{"formula": "B₂Lu₂O₄SSe", "sg": "Cm", "xc": "DFT (r2SCAN)", "first-shell ⟨d⟩ at the Lu site [Å]": 2.549}